We ran RPBE//r2SCAN+rVV10 on the reaction Ta-O-H* + SiCl4 → Ta-O-SiCl3* + HCl (next cycle's ligand exchange; following O-H* + TaCl5 → O-TaCl4* + HCl and then O-TaCl4* + H2O → O-TaCl3(OH)* + HCl and then O-TaCl3(OH)* + H2O → O-TaCl2(OH)2* + HCl and then O-TaCl2(OH)2* + H2O → O-TaCl(OH)3* + HCl and then O-TaCl(OH)3* + H2O → O-Ta(OH)4* + HCl; the grafted Ta is bonded to one O and one OH of the surface) on α-cristobalite SiO2(101) slab with 4.9 single Si–OH groups per square nanometer of surface (1.63 nm² cell) (remark: r2SCAN+rVV10 missed its lab check on barriers) and found that its activation energy from the adsorbed state is 0.49 eV, its transition state energy E_TS referenced to the non-interacting reactants is 1.13 eV, its reverse barrier from an intermediate is 1.09 eV and its overall kinetic barrier (largest E_later − E_earlier over all pairs of states, counting desorption) is 1.13 eV.

We ran rev-vdW-DF2//r2SCAN+rVV10 on the reaction Sn (adatom) + Si (top layer) → Sn (top layer) + Si (adatom) (an adatom's exchange into the top layer) on biaxially strained (−1.5%) clean Si(001)-(2×1) (2.29 nm² cell) (remark: not checked against measurements; a bare dimer is flat rather than buckled in some state; a spin crossing wasn't calculated; its electronic state is in doubt) and found that its activation energy (largest minimum-to-saddle rise) is 1.23 eV.

We ran HSE06-D3(BJ)//r2SCAN+rVV10 on the ligand transfer F* + Sn(acac)2 → acac* + SnF(acac), which hands acac to a top Sn atom (originally bonded to 5 O and 1 F) on fluorinated (110) face of rutile-phase SnO2 carrying 9.3 fluorine atoms per square nanometer (1.29 nm² cell) (remark: r2SCAN+rVV10 missed its lab check on barriers; a higher saddle may lie on the way; a lower path may exist; a structure isn't fully relaxed; crowded by its periodic images; its electronic state is in doubt; sensitive to the slab's thickness; the saddle may be that of another motion) and found that its activation energy from the adsorbed state is 2.95 eV, its apparent activation barrier relative to the separated reactants is -0.57 eV and its E_a,rev (from the adsorbed products) is 0.75 eV.

We ran ωB97M-V//r2SCAN+rVV10 on the reaction Mg(C5H5)2(g) → MgC5H5* + C5H5* (dissociative adsorption; MgC5H5 goes to the Al atom and C5H5 to the N atom) at two top atoms that face each other across a trough (bare Al and bare N) on clean (10-10) face of AlN (1.23 nm² cell) (remark: r2SCAN+rVV10 missed its lab check on barriers; a higher saddle may lie on the way; a lower path may exist; crowded by its periodic images; the saddle covers only part of the step) and found that its activation energy from the adsorbed state is 4.10 eV and its relative energy of the transition state (zero = separated reactants) is 0.50 eV.

When the reaction Si-O + H2S → Si-SH + H-O of one molecule with one Si-O bond in vitreous HfSiO4 (at one 1.61 Å bond picked for a low transition state and for a low product, with the attacked Si bonded to 4 O, and the leaving O to 1 Si and 1 Hf at an angle of 137° to the bond) is calculated with PBE0-D3(BJ) on r2SCAN+rVV10 geometries (remark: barely checked against measurements; a learned potential made the glass; other bonds change too; probably about 0.2 eV too low, to judge by coupled cluster on molecules; the search is unsure in glasses with a metal; the highest of 2 saddles; includes the molecule's move from another atom, where it may react more easily; the attacked bond doesn't fully break; a higher saddle may lie on the way), the E_a (from the molecule's lowest state next to the bond) is 0.60 eV.

We ran HSE06-D3(BJ)//r2SCAN+rVV10 on the ligand transfer F* + Hhfac → hfac* + HF, which hands hfac to a top Ga atom (originally bonded to 5 F) on GaF3(01-12) at its fivefold site (2.01 nm² cell) (remark: r2SCAN+rVV10 missed its lab check on barriers; a lower path may exist) and found that its activation energy from the adsorbed state is 1.66 eV, its apparent activation barrier relative to the separated reactants is 0.29 eV and its E_a,rev (from the adsorbed products) is 1.14 eV.

When the reaction PHC(CH3)3* → PH* + H* + CH2C(CH3)2(g) (β-hydride elimination; the group's β H atom goes to a surface As atom that is bonded to its site) at two bonded surface atoms (Al-PHC(CH3)3 and As-H) on otherwise clean (110)-oriented AlAs surface (1.36 nm² cell) is calculated with r2SCAN+rVV10 (remark: not checked against measurements; a lower path may exist), the activation energy is 3.06 eV and the activation energy of the reverse reaction starting from the adsorbed products is 0.74 eV.

We ran RPBE//r2SCAN+rVV10 on the reaction F* + H* → HF(g) (recombinative desorption) at neighbouring atoms of two dimers in one row (Si-F and Ge-H) on otherwise pristine Si(001)(2×1) (2.36 nm² cell) (remark: r2SCAN+rVV10 missed its lab check on barriers; the reference surface relaxed to a lower form) and found that its activation energy is 2.20 eV, its E_a,rev (from adsorbed products) is 0.27 eV and its overall kinetic barrier (largest E_later − E_earlier over all pairs of states, counting desorption) is 2.20 eV.

When the ligand transfer O* + MoF6 → O-MoF5* + F*, which hands F to a top Ti atom (originally bonded to 5 O) on bare anatase TiO2(101) (1.55 nm² cell) is calculated with r2SCAN+rVV10 (remark: not checked against measurements; a barrierless path may exist; a lower path may exist), the activation energy from the adsorbed state is 0.27 eV, the apparent activation barrier relative to the separated reactants is -0.32 eV, the E_b,rev is 1.81 eV and the largest cumulative energy rise between any state and a later one on the reaction pathway is 0.27 eV.

When the etch step (*Ge)2GeH2 → the surface without it + GeH2(g) (GeH2 leaving; once the site has reacted with 1 H2) on (111)-oriented germanium in which every top surface atom carries one H atom (1.25 nm² cell) is calculated with HSE06-D3(BJ)//r2SCAN+rVV10 (remark: r2SCAN+rVV10 missed its lab check on barriers; a lower path may exist; includes the relief of any strain from the step before; no saddle was found), the activation energy is 3.63 eV.

We ran RPBE//r2SCAN+rVV10 on the reaction OH* → O* + H* (decomposition of an adsorbed fragment; the group's H moves to a surface N atom that is three or more bonds from its site, and its O atom bonds to a surface In atom that is two bonds from its site) at two bonded surface atoms (In-OH and N-H) on otherwise clean (10-10)-oriented InN surface (1.61 nm² cell) (remark: r2SCAN+rVV10 missed its lab check on barriers) and found that its activation energy is 1.03 eV and its energy barrier of the reverse step is 0.79 eV.

When the etch step (*N)2(*NH)Si(NH2) + HF(g) + NH3(g) → (*N)2(*NH)SiF + NH3(g) + NH3(g) (HF replacing NH2, with NH3 as the proton's relay) on amorphous Si3N4 with 4.3 NH2 and 4.3 NH per nm² (at the Si that starts bonded to N at 1.71, N at 1.71, N at 1.81 and N at 1.85 Å, whose 1.71 Å bond breaks, 1.16 nm² cell) is calculated with RPBE//r2SCAN+rVV10 (remark: r2SCAN+rVV10 missed its lab check on barriers; a proton is already shared or passed in the adsorbed state; its edge-sharing tetrahedra may be unusually reactive; one patch of a glass that a learned potential made; one site of one small amorphous model; the surface is metastable, as it has a lower form), the activation energy from the adsorbed state is 1.24 eV.